Calculated properties

ordered Hf0.5Zr0.25Ti0.25SSe [P1, #1] / HSE06+D3(BJ) (remark: doubtful: the cell and its end members may not have kept one structure) / alloy formation enthalpy from the Cm parent compounds HfZrS2Se2 and HfTiS2Se2: 5.428 meV atom⁻¹